We ran DFT (r2SCAN) on Ti7PtAg4 in C2/m (remark: doubtful: it includes the strain energy of another functional's geometry) and found that its Pt2Ag–Ti2Ag mixing energy (Cmmm endmembers as reference) is -148.7 meV atom⁻¹.